Calculated properties

[SOGGA] CaPd3S4 in Pm-3n, P substituting for S, 1 in 16 (remark: doubtful: the moment doesn't fit the electron count, so bands are partly filled on this k-mesh): net spin moment of the cell = 0.778 μB, largest spin moment on one atom = 0.207 μB